HSE06 gives an atomically thin sheet of palladium selenite a conduction band minimum below the vacuum level of 3.80 eV.
PBEsol predicts that an atomically thin sheet of SnPtS2Se2 [Pm] (3 monolayers) (remark: doubtful) has a conduction band minimum below the vacuum level of 5.33 eV.
PBE+D3(BJ) predicts that a sheet of VSnSe4 [P2/m] (2 layers) has a mean nearest-neighbour distance of 2.531 Å, a thickness excluding van der Waals radii of 8.994 Å and a mean layer spacing of 5.835 Å.
PBEsol predicts that Bi replacing Si (BiSi) in Ge5Si [P21] (sublattice concentration 1/4) (remark: doubtful) has an energy of substitution of 1.04 eV.
PBE gives a (001) slab of zinc metaphosphate [C2/c] (thickness t = 7.1 Å) a mean nearest-neighbour distance of 1.576 Å, a film thickness t from the outermost nuclear positions of 8.760 Å and a minimum distance between any two atoms of 1.476 Å.
PW91 gives HfSi2N4 [I-42d] (remark: doubtful: it includes the strain energy of another functional's geometry) a ΔEf of -1.17 eV atom⁻¹.
PBE gives a (001) slab of FeB-type hafnium monosilicide (thickness t = 7.9 Å) a near-Fermi-level density of states (DOS, window half-width ≈ 0.2 eV) of 0.765 states/eV per atom.
PBE predicts that Na6MnCl8 [Fm-3m] has a maximum spin magnetic moment on a single atom of 4.487 Bohr magnetons.
LDA predicts that B replacing C (BC) (site 3 of 3) in Si6C5Ge [Pmm2] (10% B-doped) has a near-Fermi-level density of states (DOS, window half-width ≈ 0.4 eV) of 0.051 states/eV per atom.
rSCAN gives a sheet of WSSe [R3m] (4 layers) (remark: doubtful) a conduction band minimum below the vacuum level of 5.81 eV.
PBE gives hcp hafnium [P63/mmc] a lattice parameter a of 3.201 Å and a c lattice constant of 5.058 Å. Measurements on Hf (P63/mmc) find a = 3.2, c = 5.08 Å (hcp, 298 K).
PBE gives the (100) surface of InGaAs2 [C2] (21.1 Å film) a conduction band minimum below the vacuum level of 4.47 eV.
PET-OMat-S (machine-learned potential) predicts that the (100) surface of C54 TiSi2 [Fddd] (6.0 Å film) has a surface energy per unit area of 2.01 J m-2.
PBEsol gives indium gallium aluminum phosphide (InGa2AlP4) [Cm] a cell volume per atom of 21.4 Å³/atom.
r2SCAN predicts that a (110) slab of zinc-blende gallium phosphide [F-43m] (thickness t = 13.6 Å) has a surface energy per unit area of 0.92 J m-2. As measured, it has a surface energy of 0.94 J/m² ((110) face, fracture energy, fracture experiments).
HSE06+D3(BJ)-ATM gives CdZn3S2O2 [Amm2] a calculated energy band gap of 2.25 eV.
PBE gives P substituting for Si (site 5 of 6) in NbSi6C7 [R3m] (4.17% P) a near-Fermi-level density of states (DOS, window half-width ≈ 0.4 eV) of 0.172 states/eV per atom.
HSE06 predicts that a (11-20) slab of MgCdSSe [R3m] (thickness t = 8.3 Å) has an ionisation energy of 6.81 eV.
PBEsol gives a neutral interstitial O atom (O_{i}) in ordered Hf0.5Ti0.5Si2 [P-1] (36-atom cell, chemical potentials of the pure elements) a defect formation energy of -1.05 eV.
PBE predicts that the (001) surface of W2MoSi6 [C222] (6.6 Å film) has an electron work function of 4.29 eV.
optB88-vdW predicts that an atomically thin sheet of molybdenum rhenium sulfide (MoReS4) [Cm] (1L nanosheet) has an energy of cleavage of 0.49 J m-2.
MACE-MPA-0 (machine-learned potential) gives neutral S on the Sb site (SSb) (site 2 of 2) in ordered Sb2S1.5Te1.5 [P-1] (30-atom cell, chemical potentials of the pure elements) a defect formation energy of 0.81 eV.
revPBE predicts that SnSeO4 [Pnma] (remark: doubtful: it includes the strain energy of another functional's geometry) has a ΔEf of -0.69 eV atom⁻¹.
HSE06@PBE predicts that a (001) slab of alpha-cristobalite silica [P41212] (thickness t = 5.3 Å) has an ionisation energy of 9.19 eV. In the lab, SiO2 (amorphous) shows an ionisation energy of 9.4 eV.